CH3C(O)CHC(CH2)O/Ru(0001) was studied in rev-vdW-DF2, where its minimum adsorbate–surface C–Ru distance equals 2.18 Å, its minimum adsorbate–surface O–Ru distance equals 2.06 Å, its longest C–C bond in the adsorbed species equals 1.50 Å and its longest carbon-oxygen bond length in the adsorbate equals 1.33 Å.